{"formula": "SrAuO2", "sg": "R-3m", "xc": "GGA-PBEsol", "energy of formation [eV per atom]": -1.43}
{"formula": "lead iron tantalate", "sg": "Pmm2", "xc": "HSE", "remark": "not the ground state; doubtful: it includes the strain energy of another functional's geometry", "energy of formation [eV per atom]": -1.93}
{"formula": "Gd6As2P3Te", "sg": "C2/m", "xc": "GGA-PBEsol", "energy of formation [eV per atom]": -1.61}
{"formula": "CaNa2Ge", "sg": "Fm-3m", "xc": "vdW-DF-C09", "energy of formation [eV per atom]": -0.16}